MACE-MPA-0 (machine-learned potential) predicts that Hf2 N6 Nb3 Zr1 [P3m1] has a V/N of 11.4 Å3/atom. MS2 predicts that an isolated sheet of ordered W<sub>0.5</sub>Mo<sub>0.5</sub>S<sub>2</sub> (uniaxial strain of +2% in the sheet plane, transverse to the shortest primitive vector) has an electron affinity of 4.45 eV. MACE-MPA-0 (machine-learned potential) predicts that ordered CdS<sub>0.5</sub>Te<sub>0.5</sub> [P3m1] (remark: without LO-TO splitting) has a maximum zone-center phonon frequency (no LO-TO splitting) of 227 cm-1. DFT (PBEsol) predicts that ordered Hf<sub>0.75</sub>Zr<sub>0.25</sub>Se<sub>2</sub> [P-42m] has a ρ<sub>calc</sub> of 7.568 g cm⁻³, an average nearest-neighbour interatomic distance of 2.644 Å, a unit-cell edge length a of 6.474 Å, a c of 6.588 Å and a mean bond length between the Se site and its 2 nearest neighbours of 2.682 Å. PBE+U gives ordered Sr<sub>0.5</sub>Ca<sub>0.5</sub>HfO<sub>3</sub> [P4/mmm] a calculated energy gap of 3.73 eV. r²SCAN+D3(BJ) predicts that O4 Si1 Ti1 [Cmmm] has an orientationally averaged effective hole mass (harmonic average) of 1.735 m₀, an isotropic shear modulus μ (Hill approximation) of 162.3 GPa and a Young's modulus (Voigt–Reuss–Hill average) of 406.9 GPa. DFT (PBEsol) gives ordered In<sub>0.75</sub>Ga<sub>0.25</sub>Te [I422] a unit-cell edge length a of 8.171 Å, a c of 7.045 Å, a ρ<sub>calc</sub> of 6.527 g cm⁻³ and an average nearest-neighbour interatomic distance of 2.987 Å. DFT (PBE) gives I1 Ni2 P1 [Cm] a mean bond length between the Ni site and its 3 nearest neighbours of 2.266 Å.